At the PBEsol level, Cu2ZnSnS4 (I-4, tetragonal) (ε_[001] = +1%, uniaxial) shows a softest optical mode frequency at q = 0 (negative if unstable) of 77.68 1/cm.